1. θ-CuAl$_2$ (101)[010] symmetric tilt grain boundary with Al replacing Cu, with 1.08 solute atoms per square nanometre: RPBE (remark: not checked against measurements; a lower structure of the clean boundary exists; the solute's site lies off the boundary plane) segregation energy from the same sort of site in bulk CuAl2 (negative if bound) (most stable site) -0.01 eV
2. gaseous BH2Br⁻, doublet, anion of: bromoborane: ωB97X-D3(BJ) zero-point energy 0.499 eV
3. an isolated pair of neutral V and Fe atoms, lowest electronic state found, relative to the separate atoms: scalar-relativistic PBE0 (remark: not checked against measurements) interaction energy (0.5 Å apart) 1060.2 eV, interaction energy (0.6 Å apart) 529.7 eV, interaction energy (0.7 Å apart) 278.0 eV, interaction energy (0.8 Å apart) 153.5 eV, interaction energy (0.9 Å apart) 87.33 eV, interaction energy (1 Å apart) 49.45 eV
4. CH_ads + O_ads → OH_ads + C$_{ads}$ on the (111) surface of rhodium: RPBE//rev-vdW-DF2 (remark: not checked against measurements) reaction energy (each species adsorbed separately) 0.67 eV
5. bare alpha-Al$_2$O$_3$ (0001), surface O atom (bonded to H and 3 Al; 0.1 Å below the adsorbate-free surface's top heavy atom) beside reacted H2S (split into SH (on Al) and H (on O)), surface concentration Γ = 0.73 nm⁻²: r2SCAN on r2SCAN+rVV10 geometries (remark: other products may be lower) Bader charge of O (ground state) -1.53 e, Bader charge of O (with the core hole, counting its charge) -0.96 e
6. the reaction Ta(CH3O)2N* → Ta(CH3O)N* + CH3O* on N-terminated ε-TaN(10-11): r2SCAN+rVV10//rev-vdW-DF2 (remark: the same calculation in rev-vdW-DF2 missed its lab check; an earlier saddle may be higher) activation barrier from the adsorbed reactant 1.01 eV
7. bilayer WSSe with the S–S interface (Se–W–S/S–W–Se) and AbA BcB stacking, site letters run upward through the stack, cations lowercase and anions uppercase: rev-vdW-DF2 (remark: not checked against measurements) electrostatic potential step (vacuum above minus below) -72.9 mV, interlayer shear mode of rigid layers 16.6 cm-1, interlayer breathing mode of rigid layers 28.0 cm-1, splitting of the top two valence bands at K 78 meV, mean electrostatic potential at the upper layer's atoms minus the lower's -72.1 mV
8. B$_4$Mg$_2$Ru$_5$ in Pbam, No. 55, after r2SCAN structural relaxation, unit cell with c < a < b: DFT (PBEsol) mean Fermi velocity 3.46 ×10⁵ m/s